Calculated properties

At the DFT-r2SCAN level, germanium (space group Fd-3m) substitutionally doped with indium to 2.0×10²⁰ atoms/cm³ (0.463 atomic percent) (periodic array of neutral dopants, at the undoped r2SCAN lattice, no spin-orbit coupling, conduction band edge taken at L) (remark: not checked against measurements) shows a scattering potential of the dopant for valence band holes (product of cell volume and r.m.s. matrix element, wave vector change 0.37 Å⁻¹, 0.16 eV from the band edge) of 120 eV Å³. At the DFT-r2SCAN level, Ga-doped 4H-SiC (P6₃mc, 0.781% of Si sites substituted, 3.8×10²⁰ cm⁻³) (periodic array of neutral dopants, site beside 4 C (hexagonal), at the undoped r2SCAN lattice, site symmetry 3m, no spin-orbit coupling) (remark: not checked against measurements; another form is close in energy, and other methods may prefer it) shows a scattering potential of the dopant for valence band holes (product of cell volume and r.m.s. matrix element, wave vector change 0.31 Å⁻¹, 0.06 eV from the band edge) of 100 eV Å³. According to LAK on r2SCAN geometries, GaAs (F-43m) with Ge on 1.56% of the As sites (3.4×10²⁰ cm⁻³) (periodic array of neutral dopants, at the undoped r2SCAN lattice, no spin-orbit coupling) (remark: not checked against measurements) has a scattering potential of the dopant for valence band holes (product of cell volume and r.m.s. matrix element, wave vector change 0.48 Å⁻¹, 0.20 eV from the band edge) of 68 eV Å³. At the LAK on r2SCAN geometries level, Si3Ge (P-4m2) with In on 1.56% of the Ge sites (1.9×10²⁰ cm⁻³) (ordered alloy, periodic array of neutral dopants, at the undoped r2SCAN lattice, no spin-orbit coupling) (remark: not checked against measurements) shows a scattering potential of the dopant for valence band holes (product of cell volume and r.m.s. matrix element, wave vector change 0.40 Å⁻¹, 0.08 eV from the band edge) of 360 eV Å³. According to DFT-r2SCAN, 3C-SiC:Al (F-43m, 1.56% of Si sites, [Al] = 7.6×10²⁰ cm⁻³) (periodic array of neutral dopants, at the undoped r2SCAN lattice, no spin-orbit coupling) (remark: not checked against measurements) has a scattering potential of the dopant for valence band holes (product of cell volume and r.m.s. matrix element, wave vector change 0.62 Å⁻¹, 0.14 eV from the band edge) of 20 eV Å³. At the DFT-r2SCAN level, 3C-SiC (F-43m) with Al on 3.12% of the Si sites (1.5×10²¹ cm⁻³) (periodic array of neutral dopants, at the undoped r2SCAN lattice, no spin-orbit coupling) (remark: not checked against measurements) shows a scattering potential of the dopant for valence band holes (product of cell volume and r.m.s. matrix element, wave vector change 0.72 Å⁻¹, 0.16 eV from the band edge) of 30 eV Å³. At the TASK on r2SCAN+rVV10 geometries level, MoSe2 (2H polytype, P63/mmc) containing 3.2×10²⁰ Ta atoms per cm³ on 2% of its Mo lattice sites (bulk layered crystal, periodic array of neutral dopants, at the undoped r2SCAN+rVV10 lattice, no spin-orbit coupling) (remark: not checked against measurements) shows a scattering potential of the dopant for valence band holes (product of cell volume and r.m.s. matrix element, wave vector change 0.44 Å⁻¹, 0.25 eV from the band edge) of 130 eV Å³. At the LAK on r2SCAN geometries level, Si3Ge (P-4m2) with B on 12.5% of the Ge sites (1.5×10²¹ cm⁻³) (ordered alloy, periodic array of neutral dopants, at the undoped r2SCAN lattice, no spin-orbit coupling) (remark: not checked against measurements) shows a scattering potential of the dopant for valence band holes (product of cell volume and r.m.s. matrix element, wave vector change 0.81 Å⁻¹, 0.34 eV from the band edge) of 25 eV Å³. According to TASK on r2SCAN+rVV10 geometries, MoSe2 (2H polytype, P63/mmc) containing 3.2×10²⁰ Nb atoms per cm³ on 2% of its Mo lattice sites (bulk layered crystal, periodic array of neutral dopants, at the undoped r2SCAN+rVV10 lattice, no spin-orbit coupling) (remark: not checked against measurements) has a scattering potential of the dopant for valence band holes (product of cell volume and r.m.s. matrix element, wave vector change 0.44 Å⁻¹, 0.25 eV from the band edge) of 120 eV Å³. According to LAK on r2SCAN geometries, Al-doped 4H-SiC (P6₃mc, 0.781% of Si sites substituted, 3.8×10²⁰ cm⁻³) (periodic array of neutral dopants, site beside 4 C (hexagonal), at the undoped r2SCAN lattice, site symmetry 3m, no spin-orbit coupling) (remark: not checked against measurements; another form is close in energy, and other methods may prefer it) has a scattering potential of the dopant for valence band holes (product of cell volume and r.m.s. matrix element, wave vector change 0.31 Å⁻¹, 0.06 eV from the band edge) of 88 eV Å³. According to LAK on r2SCAN geometries, Si3Ge (P-4m2) with a substitutional Al concentration of 2.5×10²⁰/cm³ (2.08% of Ge lattice sites) (ordered alloy, periodic array of neutral dopants, at the undoped r2SCAN lattice, no spin-orbit coupling) (remark: not checked against measurements) has a scattering potential of the dopant for valence band holes (product of cell volume and r.m.s. matrix element, wave vector change 0.40 Å⁻¹, 0.08 eV from the band edge) of 220 eV Å³. According to TASK on r2SCAN geometries, silicon (space group Fd-3m) substitutionally doped with boron to 2.3×10²⁰ atoms/cm³ (0.463 atomic percent) (periodic array of neutral dopants, at the undoped r2SCAN lattice, no spin-orbit coupling) (remark: not checked against measurements) has a scattering potential of the dopant for valence band holes (product of cell volume and r.m.s. matrix element, wave vector change 0.39 Å⁻¹, 0.12 eV from the band edge) of 49 eV Å³. At the LAK on r2SCAN geometries level, In-doped 4H-SiC (P6₃mc, 1.0×10²¹ cm⁻³, 2.08% of C sites substituted) (periodic array of neutral dopants, site beside 4 Si (hexagonal), at the undoped r2SCAN lattice, site symmetry 3m, no spin-orbit coupling) (remark: not checked against measurements; another form is close in energy, and other methods may prefer it) shows a scattering potential of the dopant for valence band holes (product of cell volume and r.m.s. matrix element, wave vector change 0.68 Å⁻¹, 0.26 eV from the band edge) of 43 eV Å³. According to TASK on r2SCAN geometries, heavily doped GaAs (F-43m) with 3.12% substitution of As by Ge ([Ge] = 6.9×10²⁰ cm⁻³) (periodic array of neutral dopants, at the undoped r2SCAN lattice, no spin-orbit coupling) (remark: not checked against measurements) has a scattering potential of the dopant for valence band holes (product of cell volume and r.m.s. matrix element, wave vector change 0.55 Å⁻¹, 0.27 eV from the band edge) of 84 eV Å³. At the HSE06 on r2SCAN geometries level, F-43m 3C-SiC with B impurities filling 3.7% of the Si sites (N_B = 1.8×10²¹ cm⁻³) (periodic array of neutral dopants, at the undoped r2SCAN lattice, no spin-orbit coupling) (remark: not checked against measurements) shows a scattering potential of the dopant for valence band holes (product of cell volume and r.m.s. matrix element, wave vector change 0.83 Å⁻¹, 0.26 eV from the band edge) of 16 eV Å³. According to LAK on r2SCAN geometries, crystalline SiGe (F-43m) containing 6.25 Al_Ge impurities per hundred Ge sites (1.5×10²¹ cm⁻³) (ordered alloy, periodic array of neutral dopants, at the undoped r2SCAN lattice, no spin-orbit coupling) (remark: not checked against measurements) has a scattering potential of the dopant for valence band holes (product of cell volume and r.m.s. matrix element, wave vector change 0.80 Å⁻¹, 0.36 eV from the band edge) of 85 eV Å³. At the LAK on r2SCAN geometries level, InP (F-43m) with Ge on 6.25% of the P sites (1.2×10²¹ cm⁻³) (periodic array of neutral dopants, at the undoped r2SCAN+rVV10 lattice, no spin-orbit coupling) (remark: not checked against measurements) shows a scattering potential of the dopant for valence band holes (product of cell volume and r.m.s. matrix element, wave vector change 0.76 Å⁻¹, 0.25 eV from the band edge) of 170 eV Å³. According to TASK on r2SCAN geometries, 3C-SiC:In (F-43m, 0.926% of C sites, [In] = 4.5×10²⁰ cm⁻³) (periodic array of neutral dopants, at the undoped r2SCAN lattice, no spin-orbit coupling) (remark: not checked against measurements) has a scattering potential of the dopant for valence band holes (product of cell volume and r.m.s. matrix element, wave vector change 0.48 Å⁻¹, 0.05 eV from the band edge) of 79 eV Å³. According to DFT-r2SCAN, Si3Ge (P-4m2) with a substitutional Ga concentration of 7.5×10²⁰/cm³ (6.25% of Ge lattice sites) (ordered alloy, periodic array of neutral dopants, at the undoped r2SCAN lattice, no spin-orbit coupling) (remark: not checked against measurements) has a scattering potential of the dopant for valence band holes (product of cell volume and r.m.s. matrix element, wave vector change 0.57 Å⁻¹, 0.32 eV from the band edge) of 72 eV Å³. At the r2SCAN on r2SCAN+rVV10 geometries level, 2H-WS2 (P63/mmc) with V on 2% of the W sites (3.7×10²⁰ cm⁻³) (bulk layered crystal, periodic array of neutral dopants, at the undoped r2SCAN+rVV10 lattice, no spin-orbit coupling) (remark: not checked against measurements) shows a scattering potential of the dopant for valence band holes (product of cell volume and r.m.s. matrix element, wave vector change 0.46 Å⁻¹, 0.34 eV from the band edge) of 120 eV Å³. At the LAK on r2SCAN geometries level, substitutional Ge_(1−x)Al_x (Fd-3m, x = 3.12%, [Al] = 1.4×10²¹ cm⁻³) (periodic array of neutral dopants, at the undoped r2SCAN lattice, no spin-orbit coupling, conduction band edge taken at L) (remark: not checked against measurements) shows a scattering potential of the dopant for valence band holes (product of cell volume and r.m.s. matrix element, wave vector change 0.78 Å⁻¹, 0.40 eV from the band edge) of 69 eV Å³. According to LAK on r2SCAN geometries, substitutional Ge_(1−x)B_x (Fd-3m, x = 3.12%, [B] = 1.4×10²¹ cm⁻³) (periodic array of neutral dopants, at the undoped r2SCAN lattice, no spin-orbit coupling, conduction band edge taken at L) (remark: not checked against measurements) has a scattering potential of the dopant for valence band holes (product of cell volume and r.m.s. matrix element, wave vector change 0.78 Å⁻¹, 0.40 eV from the band edge) of 21 eV Å³. According to LAK on r2SCAN geometries, InP (F-43m) with Be on 3.12% of the In sites (6.1×10²⁰ cm⁻³) (periodic array of neutral dopants, at the undoped r2SCAN+rVV10 lattice, no spin-orbit coupling) (remark: not checked against measurements) has a scattering potential of the dopant for valence band holes (product of cell volume and r.m.s. matrix element, wave vector change 0.53 Å⁻¹, 0.23 eV from the band edge) of 34 eV Å³. At the DFT-r2SCAN level, heavily doped SiGe (F-43m) with 3.12% substitution of Ge by Al ([Al] = 7.3×10²⁰ cm⁻³) (ordered alloy, periodic array of neutral dopants, at the undoped r2SCAN lattice, no spin-orbit coupling) (remark: not checked against measurements) shows a scattering potential of the dopant for valence band holes (product of cell volume and r.m.s. matrix element, wave vector change 0.57 Å⁻¹, 0.34 eV from the band edge) of 61 eV Å³. According to DFT-r2SCAN, substitutional Si_(1−x)Al_x (Fd-3m, x = 3.12%, [Al] = 1.5×10²¹ cm⁻³) (periodic array of neutral dopants, at the undoped r2SCAN lattice, no spin-orbit coupling) (remark: not checked against measurements) has a scattering potential of the dopant for valence band holes (product of cell volume and r.m.s. matrix element, wave vector change 0.82 Å⁻¹, 0.32 eV from the band edge) of 99 eV Å³. At the LAK on r2SCAN geometries level, heavily doped GaAs (F-43m) with 3.7% substitution of As by Si ([Si] = 8.1×10²⁰ cm⁻³) (periodic array of neutral dopants, at the undoped r2SCAN lattice, no spin-orbit coupling) (remark: not checked against measurements) shows a scattering potential of the dopant for valence band holes (product of cell volume and r.m.s. matrix element, wave vector change 0.64 Å⁻¹, 0.34 eV from the band edge) of 45 eV Å³. At the DFT-r2SCAN level, Si3Ge (P-4m2) with a substitutional Ga concentration of 3.8×10²⁰/cm³ (1.04% of Si lattice sites) (ordered alloy, periodic array of neutral dopants, site beside 2 Si and 2 Ge, at the undoped r2SCAN lattice, site symmetry mm2, no spin-orbit coupling) (remark: not checked against measurements; another form is close in energy, and other methods may prefer it) shows a scattering potential of the dopant for valence band holes (product of cell volume and r.m.s. matrix element, wave vector change 0.49 Å⁻¹, 0.25 eV from the band edge) of 59 eV Å³. According to DFT-r2SCAN, crystalline GaAs (F-43m) containing 6.25 C_As impurities per hundred As sites (1.4×10²¹ cm⁻³) (periodic array of neutral dopants, at the undoped r2SCAN lattice, no spin-orbit coupling) (remark: not checked against measurements) has a scattering potential of the dopant for valence band holes (product of cell volume and r.m.s. matrix element, wave vector change 0.78 Å⁻¹, 0.29 eV from the band edge) of 46 eV Å³. At the DFT-r2SCAN level, silicon (space group Fd-3m) substitutionally doped with aluminum to 2.3×10²⁰ atoms/cm³ (0.463 atomic percent) (periodic array of neutral dopants, at the undoped r2SCAN lattice, no spin-orbit coupling) (remark: not checked against measurements) shows a scattering potential of the dopant for valence band holes (product of cell volume and r.m.s. matrix element, wave vector change 0.39 Å⁻¹, 0.12 eV from the band edge) of 110 eV Å³. At the HSE06 on r2SCAN geometries level, germanium (space group Fd-3m) substitutionally doped with aluminum to 8.1×10²⁰ atoms/cm³ (1.85 atomic percent) (periodic array of neutral dopants, at the undoped r2SCAN lattice, no spin-orbit coupling, conduction band edge taken at L) (remark: not checked against measurements) shows a scattering potential of the dopant for valence band holes (product of cell volume and r.m.s. matrix element, wave vector change 0.64 Å⁻¹, 0.47 eV from the band edge) of 20 eV Å³. According to r2SCAN on r2SCAN+rVV10 geometries, WSe2 (2H polytype, P63/mmc) containing 3.2×10²⁰ V atoms per cm³ on 2% of its W lattice sites (bulk layered crystal, periodic array of neutral dopants, at the undoped r2SCAN+rVV10 lattice, no spin-orbit coupling) (remark: not checked against measurements) has a scattering potential of the dopant for valence band holes (product of cell volume and r.m.s. matrix element, wave vector change 1.16 Å⁻¹, 0.22 eV from the band edge) of 24 eV Å³. According to LAK on r2SCAN geometries, germanium (space group Fd-3m) substitutionally doped with gallium to 3.4×10²⁰ atoms/cm³ (0.781 atomic percent) (periodic array of neutral dopants, at the undoped r2SCAN lattice, no spin-orbit coupling, conduction band edge taken at L) (remark: not checked against measurements) has a scattering potential of the dopant for valence band holes (product of cell volume and r.m.s. matrix element, wave vector change 0.48 Å⁻¹, 0.28 eV from the band edge) of 51 eV Å³.